{"compound": "orthorhombic HgC10N2H8Br2", "space_group": "No. 65", "method": "r²SCAN", "electronic band gap at the r2SCAN level without SOC [eV]": 1.85}
{"compound": "monoclinic Na3AlP2O8", "space_group": "No. 12", "method": "r²SCAN", "electronic band gap at the r2SCAN level without SOC [eV]": 5.64}
{"compound": "In2SnSe5", "space_group": "P1", "method": "r²SCAN", "electronic band gap at the r2SCAN level without SOC [eV]": 1.28}
{"compound": "NaTlSrCl6", "space_group": "P-31c", "method": "r²SCAN", "electronic band gap at the r2SCAN level without SOC [eV]": 2.75}
{"compound": "Ta2Ir2GaSb", "space_group": "I-42d", "method": "r²SCAN", "electronic band gap at the r2SCAN level without SOC [eV]": 0.94}
{"compound": "monoclinic V2Cs4O7", "space_group": "No. 12", "method": "r²SCAN", "electronic band gap at the r2SCAN level without SOC [eV]": 3.95}
{"compound": "triclinic MoSe4Cl", "space_group": "No. 2", "method": "r²SCAN", "electronic band gap at the r2SCAN level without SOC [eV]": 1.33}
{"compound": "triclinic C4H16N10O6S", "space_group": "No. 2", "method": "r²SCAN", "electronic band gap at the r2SCAN level without SOC [eV]": 4.25}
{"compound": "monoclinic La3ONSe2", "space_group": "No. 12", "method": "r²SCAN", "electronic band gap at the r2SCAN level without SOC [eV]": 2.18}
{"compound": "monoclinic C12H13BrO3", "space_group": "No. 4", "method": "r²SCAN", "electronic band gap at the r2SCAN level without SOC [eV]": 4.30}
{"compound": "triclinic C11H9F3N4O2", "space_group": "No. 2", "method": "r²SCAN", "electronic band gap at the r2SCAN level without SOC [eV]": 1.71}
{"compound": "trigonal Cs3Ge2Br9", "space_group": "No. 156", "method": "r²SCAN", "electronic band gap at the r2SCAN level without SOC [eV]": 0.81}
{"compound": "triclinic CH6N6O5", "space_group": "No. 2", "method": "r²SCAN", "electronic band gap at the r2SCAN level without SOC [eV]": 3.51}
{"compound": "orthorhombic CrCaO4", "space_group": "No. 63", "method": "r²SCAN", "electronic band gap at the r2SCAN level without SOC [eV]": 3.04}
{"compound": "rhombohedral Ge4Sb2Te7", "method": "r²SCAN", "electronic band gap at the r2SCAN level without SOC [eV]": 0.27}
{"compound": "monoclinic Zr3Sr2O8", "space_group": "No. 12", "method": "r²SCAN", "electronic band gap at the r2SCAN level without SOC [eV]": 4.43}